* tetragonal Sr$_2$Pd$_4$GeSb$_3$ (P-4m2): r²SCAN unscreened plasma energy of free electrons 4.53 eV, least unscreened plasma energy over polarisations 3.41 eV, lowest plasmon 13.00 eV, plasmonic quality −ε1/ε2 at 633 nm 0.93, sunlight absorbed by an opaque piece 38 %, daylight through a 10 nm film 53 %
* orthorhombic Cs$_5$P$_2$Br$_2$ (Cmce): r2SCAN+rVV10 nearest neighbours (P–P) 2.16 Å, nearest neighbours (Cs–P) 3.57 Å, nearest neighbours (Cs–Br) 3.59 Å
* orthorhombic NaAg$_2$Br$_4$ (Imma): r2SCAN+rVV10 interband ε2 (0.5 eV) 14, interband ε2 (0.75 eV) 4.7, interband ε2 (1 eV) 2.2, interband ε2 (1.25 eV) 3.8, interband ε2 (1.5 eV) 2.4, interband ε2 (2 eV) 0.57
* tetragonal YSc$_4$ (I4/mmm): r²SCAN mean Bader basin volume (Y) 26.6 Å³, mean Bader basin volume (Sc) 25.2 Å³
* monoclinic Bi$_2$NiRhO$_8$ (P2/m): r2SCAN+U magnetic moment 0.00 μB per atom
* tetragonal YNbGe (P4/nmm): r²SCAN plasma frequency 3.60 eV, rms Fermi velocity 5.81 ×10⁵ m/s, resistivity times mean free path 23.3 ×10⁻¹⁶ Ω m², lowest plasma frequency 2.24 eV, highest plasma frequency 4.11 eV, resistivity times mean free path along best axis 18.6 ×10⁻¹⁶ Ω m²
* hexagonal YNi$_2$Ir$_3$ (P6/mmm), Ir-193 Moessbauer spectrometry: r²SCAN isomer shift against Ir metal (Ir) 1.36 mm/s
* MnCl3 (P-1): r2SCAN+U+rVV10 shifted to the HSE06 gap refractive index at 589 nm (at 65° from b) 1.89, refractive index at 589 nm (at 24° from c) 2.48, refractive index at 589 nm (at 29° from b) 2.65
* ZrCo5Zn7 (Imm2): r²SCAN states at the Fermi level 0.47 per eV per atom
* C9H14AgN3O5 (P-1): r2SCAN+rVV10 electrons per atom (filled shells, Ag 4d) 9.8, band centre from the valence band top (filled shells, Ag 4d) -2.35 eV, electrons per atom (filled shells, C 2p) 2.7, band centre from the valence band top (filled shells, C 2p) -5.78 eV, electrons per atom (filled shells, O 2p) 4.6, band centre from the valence band top (filled shells, O 2p) -4.21 eV
* tetragonal Mg$_4$Cu$_3$Ag (P4/mmm): r²SCAN formation energy -0.09 eV per atom
* LaPt3Ge (P4mm): r²SCAN (remark: metallic, and in good metals electrons carry most of the heat) bulk over shear modulus 2.59, longitudinal sound speed 3.96 km/s, transverse sound speed 2.00 km/s, mean sound speed 2.24 km/s, Debye temperature 248 K, minimum lattice thermal conductivity 0.61 W/(m K)